Calculated properties

α-Al₂O₃, nearest-neighbor Zr_Al–Ge_Al pair, charge +1, spin 1/2, about C3 symmetry, nucleus: Zr with 6 O at 2.04 to 2.08 Å, part of the defect, 2.74 Å from the atom with the most spin
functional: PBEsol on HSE06 geometries
remark: this charge is never the stable one; the isotropic part lacks core polarization
axial ⁹¹Zr hyperfine coupling b (A∥ = a + 2b): -2.14 MHz

amorphous In-Zn oxide (In:Zn = 2:1), In atom (bonded to 5 O; 3.88 Å from the defect) at an O vacancy holding one H (charge +1; as H on metal; the missing O was bonded to 1 In and 2 Zn; nearest metals Zn at 1.9 Å, In at 1.9 Å, Zn at 2.4 Å, In at 3.4 Å and In at 3.5 Å)
functional: LAK on r2SCAN geometries
remark: such values missed their lab check, which had only other elements; a learned potential made the glass
quadrupole coupling C_Q of ¹¹⁵In: -201 MHz

•As≡Ga3 dangling bond with an added F, near the interface of HfO₂ on GaAs(110), GaAs side, 0.9 Å from interface 1, i.e. the upper (110) face of GaAs meeting HfO₂
functional: DFT (r2SCAN)
remark: one site in one model; the site was built around H, so may be tight; a lower structure may be missing; the passivant doesn't stay bonded at the defect; the defect moves or rebonds away from this site; not checked against measurements
passivation reaction energy (negative if exothermic) exchanging atoms with F2 molecules (Fermi level at mid-gap of GaAs): -4.23 eV
passivation reaction energy (negative if exothermic) from HF, releasing 1/2 H2 (Fermi level at mid-gap of GaAs): -1.42 eV

amorphous Ga-Zn mixed oxide with a molar Ga-to-Zn ratio of 5:1, O atom (neighbours Ga at 1.86 Å (which has 4 O), Ga at 1.90 Å (5 O), Ga at 1.99 Å (5 O)), defect-free quenched configuration #5
functional: r2SCAN ΔSCF
remark: not checked against measurements; a learned potential made the glass
core-level O 1s binding-energy shift (relative to its element's mean in the defect-free film): 0.25 eV

amorphous Hf2Si2O5N2, reaction Si-N + HCl → Si-Cl + H-N of one molecule with one Si-N bond, at one 1.78 Å bond picked for a low product and as typical, with the attacked Si bonded to 3 O and 1 N, and the leaving N to 3 Si at angles of 116° and 120° to the bond
functional: PBE0-D3(BJ) on r2SCAN+rVV10 geometries
remark: a learned potential made the glass; the molecule falls apart with no barrier
theoretical gap of the cell at Γ (in the product): 4.92 eV

α-cristobalite SiO₂(101) surface with 4.9 single silanol groups per nm², band of the O-H stretch of weakly hydrogen-bonded OH bonded to Mg and Si (one mode per cell) at the reacting site after the step Mg-O-H* + Hf(NMe2)4 → Mg-O-Hf(NMe2)3* + HNMe2 (earlier: MgCp2 binds at O-H and loses Cp as CpH, then H2O replaces the grafted group's Cp with OH, releasing CpH), cell covering 1.6 square nanometres
functional: DFT-PBEsol
remark: the product may have lower forms
mean length of the stretching bonds: 0.987 Å

bare Al(111), band of the Al-C stretch of CH3 bonded to Al (one mode per cell) at the reacting site after the step SiMe3* → SiMe2* + Me* (earlier: SiMe3(NMe2) dissociates at its bond to NMe2), 1.1 nm² cell
functional: rev-vdW-DF2
remark: not checked against measurements; the product may have lower forms
infrared intensity (per cell, field normal to the surface): 2.4 km/mol

Al₇BN₈ [Cm, No. 8], Ru_Al, alloy with ordered site occupancy, 4b crystallographic site with 4 adjacent nitrogen atoms, 1.90 Å away on average
functional: DD-RSH-CAM
distance from the Ru atom to its nearest neighbour, N (charge +3): 1.76 Å
displacement of the Ru atom from the lattice site (charge +3): 0.19 Å
distance from the Ru atom to its nearest neighbour, N (charge +2): 1.76 Å
displacement of the Ru atom from the lattice site (charge +2): 0.21 Å
distance from the Ru atom to its nearest neighbour, N (charge +1): 1.89 Å
displacement of the Ru atom from the lattice site (charge +1): 0.15 Å

borophosphosilicate glass (Si₂₈B₆P₄O₇₅, B:P:Si = 3:2:14), reaction B-O + H2S → B-SH + H-O of one molecule with one B-O bond, lowest obtained in a survey of bonds of the same type
functional: r2SCAN+rVV10
remark: barely checked against measurements; the glass is a bond-switching model; probably about 0.2 eV too low, to judge by coupled cluster on molecules; the attacked bond doesn't fully break; a higher saddle may lie on the way
transition-state energy (relative to the free gas and the empty glass): 1.00 eV

HfZrO4 [Pc], La on Hf's site next to Ti on Hf's site, polar orthorhombic phase, Hf and Zr in alternate (001) planes, charge 0, spin 1/2, about C1 symmetry, nucleus: O with 2 Hf at 2.05 to 2.13 Å and 1 Zr at 2.18 Å, 2.68 Å from the atom with the most spin
functional: hybrid DFT (HSE06)
remark: a lower, rearranged state exists
isotropic ¹⁷O hyperfine coupling a: -6.84 MHz
axial ¹⁷O hyperfine coupling b (A∥ = a + 2b): -6.64 MHz
quadrupole coupling eQVzz/h of ¹⁷O: 1.06 MHz
field-gradient asymmetry η: 0.64
net spin on the atom (in its Voronoi cell): 0.037 electrons
net s spin on the atom (in its PAW sphere): 0.001 electrons

monoclinic ZrO₂ [P2₁/c, No. 14], nearest-neighbor Ta_Zr–Ge_Zr pair, charge 0, spin 1/2, about C1 symmetry, nucleus: Zr with 7 O at 2.05 to 2.28 Å, 3.65 Å from the atom with the most spin
functional: hybrid DFT (HSE06)
remark: hardly checked against measurements for such a metal; this charge is never the stable one; the isotropic part is numerically unsure by about 3 MHz; the isotropic part lacks core polarization
principal ⁹¹Zr hyperfine value (smallest in size): -4.97 MHz
principal ⁹¹Zr hyperfine value (middle in size): -5.60 MHz
principal ⁹¹Zr hyperfine value (largest in size): -9.55 MHz

cubic diamond (C), Y_C, charge +2, spin 3/2, about C3v symmetry, nucleus: C with 4 C at 1.52 to 1.55 Å, 2.17 Å from the atom with the most spin, mean of 6 alike
functional: DD-PBE0 on HSE06 geometries
remark: the ground state is unsure
isotropic ¹³C hyperfine coupling a: 11.2 MHz
axial ¹³C hyperfine coupling b (A∥ = a + 2b): 1.97 MHz
net spin on the atom (in its Voronoi cell): 0.045 electrons

the reaction Al(C2H5)F2* → AlF2* + C2H5* on Al-terminated D023-ZrAl3(110)
functional: RPBE//rev-vdW-DF2
activation barrier from the adsorbed reactant: 0.49 eV
energy of the transition state relative to the gas-phase reactant: -0.81 eV

a-InGaZnO₄ (low density, 5.53 g/cc), O atom (of those within 4 Å) whose 1s level changes most at an O vacancy (charge 0)
functional: r2SCAN with half a core hole
remark: such values missed their lab check; a learned potential made the glass; some sites may ionize in a larger cell; some sites include a lasting rearrangement of the glass
shift of the centroid of the O K-edge absorption (relative to the same atom without the defect, mean over 32 sites): -0.06 eV
shift of the centroid of the O K-edge absorption (relative to the same atom without the defect, lowest of 32 sites): -0.44 eV
shift of the centroid of the O K-edge absorption (relative to the same atom without the defect, highest of 32 sites): 0.33 eV
scatter (1σ) of the shift of the centroid of the O K-edge absorption (over 32 sites): 0.20 eV
shift of the centroid of the O K-edge absorption (relative to the same atom without the defect, mean over the 5 sites where it's bonded to 2 Ga and 1 Zn): 0.07 eV
shift of the centroid of the O K-edge absorption (relative to the same atom without the defect, mean over the 5 sites where it's bonded to 2 In and 1 Ga): -0.05 eV

transition state of the gas-phase ligand exchange Al(CH3CH(CH3)O)(CH3)2 + GeH4 → AlH(CH3CH(CH3)O)(CH3) + GeH3CH3, singlet PES
functional: ωB97X-D3(BJ)
Al-C distance (breaking bond): 2.09 Å
Al-C Mayer bond order (breaking bond): 0.66
Ge-H distance (breaking bond): 1.81 Å
Ge-H Mayer bond order (breaking bond): 0.39
Al-H distance (forming bond): 1.67 Å
Al-H Mayer bond order (forming bond): 0.49

polar orthorhombic (Pca21) HfO2 with Y on 6.25% of the cation sites and Ta on 6.25% of the cation sites, clamped to the polar phase's (001) plane at -2% biaxial strain, in its own lowest orientation, one quasi-random Hf28Y2Ta2O64 cell
functional: r2SCAN+rVV10
remark: not checked against measurements
shortest edge of the pseudocubic cell: 4.929 Å
middle edge of the pseudocubic cell: 5.134 Å
longest edge of the pseudocubic cell: 5.257 Å

the aqueous equilibrium [Hf(OH)4(H2O)2] + C5H2F6O2 ⇌ [Hf(C5HF6O2)(OH)3(H2O)] + 2 H2O, ligand, in any protonation state: hexafluoroacetylacetonate
functional: ωB97M-V/SMD//B3LYP-D4 with no outer waters
remark: not checked against measurements, and ωB97M-V/SMD's mean absolute error on binding constants is 9.3 log units
log10 of the equilibrium constant at 25 °C: 10.6
standard Gibbs energy of reaction at 25 °C: -60.4 kJ/mol

β-Si₃N₄(0001) with NH₂ and NH coverages of 6.0 and 6.0 nm⁻², band of the symmetric C-H stretch of CH3 bonded to N (mixed with the C-H stretch of CH2 bonded to C and N; one mode per cell) at the reacting site before the step N-Hf(NH2)(NEtMe)2* + NH3 → N-Hf(NH2)2(NEtMe)* + HNEtMe (earlier: Hf(NEtMe)4 binds at N-H and loses NEtMe as HNEtMe, then NH3 replaces the grafted group's NEtMe with NH2, releasing HNEtMe), cell covering 1.5 square nanometres
functional: rev-vdW-DF2
mean length of the stretching bonds: 1.112 Å

gaseous Mo(CH3CH(CH3)O)(N(CH3)2)3
functional: ωB97X-D3(BJ)
dipole moment: 1.12 D

lone Zr ad-atom on W(110)
functional: r2SCAN+rVV10
remark: this method missed its lab check on barriers
hopping diffusion barrier in the easiest direction: 0.454 eV

gas-phase oxidative addition Ru(acac)2(CO) + N2H4 → Ru(acac)2(NH2)2(CO), acac: acetylacetonate
functional: ωB97M-V//ωB97X-D3(BJ)
remark: this method missed its lab check on activation energies; spin-contaminated
transition-state enthalpy at 298 K (relative to the separated reactants, singlet path, step 2 of 2): 121.1 kJ/mol

amorphous In₂O₃, O atom (bonded to 4 In; 3.86 Å from the defect) at interstitial H (charge -1; as a hydroxyl; nearest metals In at 2.6 Å, In at 2.7 Å, In at 2.7 Å, In at 2.9 Å and In at 2.9 Å)
functional: DFT (r2SCAN)
remark: not checked against measurements; a learned potential made the glass; metals trap two of the electrons, and in HSE06 such forms are almost never as stable as charge +1; includes a lasting rearrangement of the glass; without the cell's charged background, about 0.2 eV higher per unit of positive charge; with the core hole its sign may differ
initial-state O 1s binding-energy shift (relative to its element's mean in the defect-free film): -0.35 eV
initial-state O 1s binding-energy shift (relative to the same atom without the defect): -0.10 eV

H-passivated Si(100)-2×1 surface made up of H–Si–Si–H dimers, band of the C-H stretch of CH2 bonded to C and N (the 3rd highest in wavenumber of 4 such; one mode per cell) at the reacting site after the step Si-H* + Hf(NEt2)4 → Si-Hf(NEt2)3* + HNEt2, cell covering 1.2 square nanometres
functional: rev-vdW-DF2
remark: the product may have lower forms
mean length of the stretching bonds: 1.119 Å

ZnTe [F-43m, No. 216], nearest-neighbor V_Zn–V_Zn pair, most favourable atomic arrangement for each defect charge
functional: DFT (r2SCAN)
remark: the pair may not be bound; not checked against measurements
relaxation volume (charge -3, Fermi level at the valence band top): -28.9 Å³
relaxation volume (charge -3, Fermi level at the conduction band bottom): -77.5 Å³
slope of the formation energy with tensile biaxial strain in the (001) plane (charge -3, Fermi level at the valence band top, minimum over orientations): 72 meV/%
slope of the formation energy with tensile biaxial strain in the (001) plane (charge -3, Fermi level at the valence band top, maximum over orientations): 102 meV/%
slope of the formation energy with tensile strain under uniaxial stress along [110] (charge -3, Fermi level at the valence band top, minimum over orientations): 27 meV/%
slope of the formation energy with tensile strain under uniaxial stress along [110] (charge -3, Fermi level at the valence band top, maximum over orientations): 75 meV/%

amorphous In-Zn mixed oxide with a molar In-to-Zn ratio of 1:2, O atom (bonded to 1 In and 3 Zn; 3.37 Å from the defect) at an O vacancy (charge +2; the missing O was bonded to 1 In and 3 Zn; nearest metals Zn at 2.0 Å, Zn at 2.1 Å, Zn at 2.5 Å, In at 2.8 Å and In at 2.9 Å)
functional: DFT (r2SCAN)
remark: not checked against measurements; a learned potential made the glass; includes a lasting rearrangement of the glass; without the cell's charged background, about 0.2 eV higher per unit of positive charge; with the core hole its sign may differ
initial-state O 1s binding-energy shift (relative to its element's mean in the defect-free film): 0.40 eV
initial-state O 1s binding-energy shift (relative to the same atom without the defect): -0.06 eV

p(2×2)-O/Ir(111) (0.25 ML, fcc hollow), Nb atom (in Cl4Nb; bonded to 4 Cl, and to O and 2 Ir of the surface) of reacted NbCl5 (split into Cl4Nb (on Ir and O) and Cl (on Ir)), adsorbate coverage of 0.98 per nm²
functional: RPBE ΔSCF on r2SCAN+rVV10 geometries
remark: not checked against measurements; other products may be lower; less sure for a transition metal in a compound
core-level Nb 3d5/2 binding-energy shift (relative to Nb bonded to 5 Cl in gaseous NbCl5, after adding the adsorbate-free surface's work function): -3.98 eV

anatase TiO2 [I41/amd], Ag migration by the interstitial mechanism, path: the lowest for long-range travel, charge +2
functional: hybrid DFT (HSE06)
remark: not checked against measurements
migration barrier: 1.05 eV
migration volume (positive if pressure raises the barrier): 4.2 Å³

bare NiSi(010), in the setting Pnma, whose b is the shortest axis, surface Si atom (bonded to 4 Ni, and to N of the adsorbate; level with the adsorbate-free surface's top heavy atom) beside intact adsorbed pyrrole, coverage 0.89 per nm²
functional: r2SCAN on r2SCAN+rVV10 geometries
remark: the thin slab distorts; the surface is metastable, as it has a lower form
Bader charge of Si (ground state): 0.81 e
Bader charge of Si (with the core hole, counting its charge): 0.10 e

ZB InP, nearest-neighbor Hᵢ–B_In pair, charge -1, C3v symmetry, local vibrational mode: the 2nd highest of 7 found about its light atoms, a bend or wag of H across its bond to B, 2-fold degenerate
functional: DFT (r2SCAN)
remark: the defect has a further local mode, which wasn't calculated
isotope shift of the harmonic wavenumber (D in place of the defect's H): -281.9 cm-1
harmonic H/D wavenumber ratio (D in place of the defect's H): 1.394

decomposition of surface-bound Ta(CH₃)₃Cl₂ to surface-bound Ta(CH₂)(CH₃)₂Cl₂ and H on Si-terminated TaSi₂(10-12) bearing an H precoverage of 13.8 per nm², 1.53 nm² of surface per periodic cell
functional: rev-vdW-DF2
remark: this method missed its lab check on clean surfaces' barriers; the surface itself rearranges; it binds differently on the clean surface
energy of the transition state less that on the clean surface, both relative to the gas: 2.00 eV

B-O bond breaking by aqueous HF etchant in a B(OH)₂-OSi(OH)₃ cluster model of BSG (borosilicate glass), with 6 extra explicit water molecules and 1 M etchant, via an associative route other than the lowest route identified
functional: PBE0-D3(BJ)/SMD//B3LYP-D4
remark: this method missed its lab check
Gibbs energy barrier at 25 °C (largest rise from the reactants or any minimum reached first): 43.5 kJ/mol

wurtzite AlN [P6₃mc, No. 186], Al_N, total magnetic moment 1 μB for q = +3 and 0 μB for q = +2, metastable configuration at q = +2
functional: HSE06 + one-dimensional multiphonon theory
remark: one charge is never the lowest (negative U); other routes probably dominate; such values missed their lab check badly, and real capture can be far faster
direct multiphonon capture cross-section at 300 K (electron capture at charge +3): 2.2e-24 cm²
direct multiphonon capture cross-section at 450 K (electron capture at charge +3): 1.5e-23 cm²
direct multiphonon capture coefficient at 300 K (electron capture at charge +3): 4.6e-17 cm³/s
activation energy of the capture cross-section near 300 K (electron capture at charge +3): 0.09 eV